We ran r2SCAN meta-GGA on an H atom (of a hydroxyl; nearest O at 1.013 and 1.51 Å; its O has Ga at 1.89 Å (which has 5 O), In at 2.08 Å (5 O)) at interstitial H (charge +1; as a hydroxyl; nearest metals Ga at 2.5 Å, In at 2.6 Å, In at 2.7 Å, In at 2.9 Å and Ga at 2.9 Å) in am-InGaZnO4 (remark: such values missed their lab check, which had only other elements; a learned potential made the glass; includes a lasting rearrangement of the glass) and found that its quadrupole coupling C_Q of ²H is 0.161 MHz and its field-gradient asymmetry η is 0.07.